Compound; System; Theory; Remark; Energy of adsorption, negative when adsorption is favorable [eV]
GaCl3/a-InGaZnO4, clean amorphous surface; coverage 0.86 per nm², intact; HSE06-D3//r2SCAN+rVV10; "not checked against measurements; partly dissociated, with a bond stretched by over 18%; one small patch, and a learned potential made the glass; counts from the monomer, though the vapour can be largely dimers"; -3.20